Simulation summary

[ωB97X-D3(BJ)] gaseous IrF5, name: iridium pentafluoride: smallest iridium–fluorine internuclear separation (central atom to ligand) = 1.821 Å, longest Ir–F distance from the central atom to a ligand = 1.880 Å, smallest angle subtended at iridium by two bonded fluorine atoms = 90 °, maximum bond angle θ(F-Ir-F) = 177 °